Simulation summary

r2SCAN+SOC predicts that Ag2SiSn in P4/mmm has an average volume per atom of 19.1 Å³/atom.